With r2SCAN, we obtain for GaLaCa2S5 (Pnma, No. 62) a mean atomic volume of 23.1 Å³/atom.
With r2SCAN+U, we obtain for NiGeWO6 (P1) a mean atomic volume of 11.8 Å³/atom.
With r2SCAN, we obtain for Ga2MoSi (P4/nmm, No. 129) a mean atomic volume of 15.2 Å³/atom.
With r2SCAN, we obtain for SrRu2S5 (Pca21) a mean atomic volume of 18.1 Å³/atom.
With r2SCAN+rVV10, we obtain for CaAlC2 (C2/m) a mean atomic volume of 13.7 Å³/atom.
Calculations on In2AuZr2 (Pmm2, No. 25) with r2SCAN yield a mean atomic volume of 22.4 Å³/atom.
With r2SCAN+U, we obtain for FeCuAgO2ClF (P4/nmm, No. 129) a mean atomic volume of 14.2 Å³/atom.
Calculations on Co2FeMn (P4/mmm, No. 123) with r2SCAN yield a mean atomic volume of 11.5 Å³/atom.
With r2SCAN, we obtain for RuIn2O6 (I-42m, No. 121) a mean atomic volume of 12.8 Å³/atom.
Calculations on FeMnN2 (P-4m2, No. 115) with PBEsol yield a mean atomic volume of 9.2 Å³/atom.
With r2SCANh, we obtain for Ga2Be4Ge3SiN10 (C2, No. 5) a mean atomic volume of 9.4 Å³/atom.
With r2SCAN, we obtain for Ba2Sr3Ga3Pa3TiO18 (P3) a mean atomic volume of 14.2 Å³/atom.